Computed values

Al2 Cu1 K1 Se4 (space group I-4)
functional: DFT-r2SCAN
reciprocal of the direction-averaged inverse hole effective mass: 1.534 m_0

AgHgPTe4 (space group Pc)
functional: DFT-PBEsol
remark: doubtful: the gap is so narrow that the bands may be inverted
reciprocal of the direction-averaged inverse hole effective mass: 0.103 m_0

Cl3 P1 Sr3 (space group Pm-3m)
functional: DFT-r2SCAN
reciprocal of the direction-averaged inverse hole effective mass: 0.461 m_0

CsC2N2Br (space group R-3m)
functional: DFT-r2SCAN
remark: doubtful
reciprocal of the direction-averaged inverse hole effective mass: 3.939 m_0

RbNaZnO2 (space group C2/c)
functional: DFT-r2SCAN
reciprocal of the direction-averaged inverse hole effective mass: 1.601 m_0

HgPbSe2 (space group Pmc21)
functional: HLE17
reciprocal of the direction-averaged inverse hole effective mass: 0.729 m_0

Al1 Ga2 N4 Sc1 (space group P2/m)
functional: TM
remark: doubtful
reciprocal of the direction-averaged inverse hole effective mass: 0.594 m_0

Ga1 P1 S2 Se1 Te1 (space group P1)
functional: SCAN
reciprocal of the direction-averaged inverse hole effective mass: 0.705 m_0